Boltzmann equation in r2SCAN run on BaZn2N2 [I41/amd], temperature: 300 finished: average κ_L at 300 K (BTE, r2SCAN) = 3.84 W/(m K), r2SCAN BTE phonon thermal conductivity κ_ph in the direction of poorest heat conduction at 300 K = 2.07 W/(m K), ratio of maximum to minimum directional lattice thermal conductivity at 300 K from the Boltzmann transport equation with the r2SCAN functional = 2.29, average phonon broadening relative to mode frequency at 300 K from the BTE with the r2SCAN functional = 2.86 %, wave-like tunneling fraction of the lattice thermal conductivity at 300 K from the Boltzmann transport equation with r2SCAN = 8.68 %
TASK run on Al2TiO5 [Pnma] finished: computed E_g,dir^TASK − E_g,fund^TASK = 0.02 eV
DFT-HSE06 run on K3LiBr4 [R-3c] finished: computed bandgap energy = 5.34 eV
DFT-r2SCAN run on Ag2InGaTe3Se [P1] finished: mass density = 5.81 g/cm^3, formation energy ΔE_cp relative to the most competing phases = 14 meV atom⁻¹, cohesive energy = 2.93 eV atom⁻¹
Boltzmann equation in PET-MAD, on a structure that the potential relaxed and DFT didn't run on LaBO3 [Pnma], temperature: 300, grain: 20 finished: wave-like tunneling fraction of κ_L at 300 K from the Boltzmann transport equation with a machine learning potential = 9.70 %, relative contribution of four-phonon processes to the scattering of heat-carrying modes at 300 K, from the Boltzmann transport equation with a machine-learned potential = 5.9 %, phonon MFP at 50% of cumulative κ_L at 300 K from the Boltzmann transport equation with an MLIP = 13.2 nm, a-axis lattice thermal conductivity at 300 K (BTE, machine-learned potential) = 3.06 W/(m K), lattice thermal conductivity κ_b at 300 K from BTE calculations with an ML potential = 3.36 W/(m K), lattice thermal conductivity κ_L in the c direction at 300 K from the phonon BTE with a machine learning interatomic potential = 3.64 W/(m K)
Boltzmann equation in r2SCAN+rVV10 run on PdBr2 [P21/c] finished: wave-like tunneling fraction of the lattice thermal conductivity at 300 K from the Boltzmann transport equation with r2SCAN = 4.56 %, ratio of maximum to minimum directional lattice thermal conductivity at 300 K from the Boltzmann transport equation with the r2SCAN functional = 2.12, r2SCAN BTE phonon thermal conductivity κ_ph in the direction of poorest heat conduction at 300 K = 0.93 W/(m K), average phonon broadening relative to mode frequency at 300 K from the BTE with the r2SCAN functional = 1.47 %, average κ_L at 300 K (BTE, r2SCAN) = 1.42 W/(m K)
r2SCAN+rVV10 run on AgBi3 [Imm2] finished: plasma energy along the a direction = 7.05 eV, Drude plasma frequency for E ∥ b = 4.88 eV, intraband plasma frequency for c-axis polarisation = 5.67 eV, intraband plasma frequency maximised over crystal directions = 7.05 eV
r2SCAN+rVV10 run on K5SnP3 [P21/c] finished: formation energy from the elements = -0.51 eV atom⁻¹
DFT-r2SCAN run on HfMn3Co4 [P4/mmm] finished: maximum magnetic moment on an individual atom = 3.26 μ_B, magnetization = 1.56 T, absolute spin polarisation at the Fermi level = 66 %, energy change from FM to the most stable non-FM ordering = 83 meV per magnetic atom
DFT-PBEsol run on Ti4C3 [R-3m] finished: formation energy from the elements = -0.82 eV atom⁻¹
Boltzmann equation in PET-MAD, on a structure that the potential relaxed and DFT didn't run on Li2ScMgSnSb [R3m], temperature: 300, grain: 50 finished: wave-like tunneling fraction of κ_L at 300 K from the Boltzmann transport equation with a machine learning potential = 0.68 %, relative contribution of four-phonon processes to the scattering of heat-carrying modes at 300 K, from the Boltzmann transport equation with a machine-learned potential = 16.2 %, phonon MFP at 50% of cumulative κ_L at 300 K from the Boltzmann transport equation with an MLIP = 173.6 nm, a-axis lattice thermal conductivity at 300 K (BTE, machine-learned potential) = 11.48 W/(m K), lattice thermal conductivity κ_b at 300 K from BTE calculations with an ML potential = 11.48 W/(m K), lattice thermal conductivity κ_L in the c direction at 300 K from the phonon BTE with a machine learning interatomic potential = 10.50 W/(m K)
r2SCAN+rVV10 run on Li2ThP2 [P-3m1] finished: V/N = 20.6 Å3/atom
DFT-r2SCAN run on Ba4NiO5 [P4/nmm] finished: bulk modulus = 87 GPa
linear response in r2SCAN run on Na5C4S2 [Cmcm] finished: electron-phonon coupling strength = 0.52
r2SCAN+rVV10 run on Cs3TlSiTe4 [P-43n] finished: V/N = 44.5 Å3/atom
r2SCAN+rVV10 with independent particles and HSE06's gap, where absorption reaches 1 per μm run on MnZnAl3Sb3Te2 [R3m], gap: HSE06, wavelength: 248, thickness: 500 (remark: 0.51 eV above the gap) finished: photon energy at which the absorption coefficient reaches 1 μm⁻¹ = 2.10 eV
DFT-PBEsol run on Mg2Ni9Ga8 [R-3m] finished: square-wire resistivity ρ (w = 8 nm, T = 300 K) = 9.6 uOhm cm
DFT-PBEsol run on Mo4N2H [R3m] finished: formation energy from the elements = -0.38 eV atom⁻¹
DFT-r2SCAN run on TiTaRe2 [Fm-3m] finished: G = 124 GPa, Young's modulus E = 322 GPa
DFT-r2SCAN run on Gd2Fe3Ni7 [R3m], (11-26) surface finished: E_surf = 1.82 J/m2
Boltzmann equation in r2SCAN run on HgTaO3 [I4122] finished: wave-like tunneling fraction of the lattice thermal conductivity at 300 K from the Boltzmann transport equation with r2SCAN = 19.30 %, ratio of maximum to minimum directional lattice thermal conductivity at 300 K from the Boltzmann transport equation with the r2SCAN functional = 1.20, r2SCAN BTE phonon thermal conductivity κ_ph in the direction of poorest heat conduction at 300 K = 2.11 W/(m K), mean relative phonon linewidth at 300 K (r2SCAN) = 2.4 %, average lattice thermal conductivity at 300 K (r2SCAN) = 2.4 W/(m K)
r2SCAN+U run on Ca2NbMoO6 [P21/c] finished: bulk modulus = 173 GPa
r2SCAN+U run on Mn2FeO3 [I-4m2] finished: bulk modulus = 114 GPa
r2SCANh run on Na3Ca4(N3)3F8 [C2/m] finished: electronic dielectric constant = 2.19, lowest zone-center optical phonon frequency = 40 1/cm, frequency of the highest optical mode at the Γ point (LO–TO splitting included) = 2269 1/cm